[rev-vdW-DF2] SiHOCH(CH2N(CH3)2)(CH3) at the Ni/Si-terminated NiSi(111) surface (remark: the surface itself rearranges): shortest adsorbate-to-substrate N–Si bond distance = 2.15 angstrom, shortest adsorbate-to-substrate O–Si bond distance = 1.85 angstrom, shortest adsorbate-to-substrate Si–Ni bond distance = 2.30 angstrom, d_min(Si_ads-Si_surf) = 2.35 angstrom, r(C–C) within the adsorbate = 1.52 angstrom, maximum C-N bond length within the adsorbate = 1.50 angstrom
[rev-vdW-DF2] HN(CH3)2 adsorbed on the Si-terminated CoSi2(111) surface: shortest adsorbate-to-substrate N–Si bond distance = 2.02 angstrom, d_C–N of the adsorbed species = 1.49 angstrom
[r2SCAN+rVV10] NO on the bare p(2×2)-reconstructed Si(100) surface with buckled dimers, not dissociated, surface concentration 0.85E14 cm-2: shortest N(adsorbate)-Si(surface) bond length = 1.75 angstrom, shortest O(adsorbate)-Si(surface) bond length = 1.73 angstrom, largest change in d(N–O) from the free to the adsorbed molecule = 0.347 angstrom
[r2SCAN+rVV10] NH adsorbed on the α-quartz SiO2 (0001) surface (9.7 geminal silanols nm⁻²), not dissociated, surface concentration 0.70E14 cm-2 (remark: at best metastable, as a reacted form is lower in r2SCAN+rVV10): shortest N(adsorbate)-Si(surface) bond length = 1.84 angstrom, shortest N(adsorbate)-O(surface) bond length = 1.54 angstrom, d_min(H···N) for O-H···N hydrogen bonds donated by the surface = 1.72 angstrom, largest change in d(N–H) from the free to the adsorbed molecule = -0.019 angstrom